formula; symmetry; system; theory; result
indium gallium arsenide In3GaAs4; P-4m2; -0.75% (110) biaxial strain; LC-ωPBE; V/N 25.3 A^3/atom
magnesium cadmium zinc telluride MgCd2Zn5Te8; P3m1; -; DFT-PBEsol; V/N 30.1 A^3/atom
Ga2In2PAs3; P3m1; -; DFT-HSE06; lowest optical phonon frequency at Γ (imaginary shown as negative) 41.13 1/cm
NaHfS2; R-3m; -; DFT-r2SCAN; "electronic density of states near the Fermi level (within about 0.2 eV) 0.331 states/eV per atom; average Fermi velocity 6.140 10⁵ m/s; unscreened plasma energy averaged over polarisation directions 4.205 eV; ab-plane unscreened plasma frequency 5.055 eV; c-axis Drude plasma frequency 1.396 eV; ρ_0λ averaged over transport directions 17.95 10⁻¹⁶ Ω m²"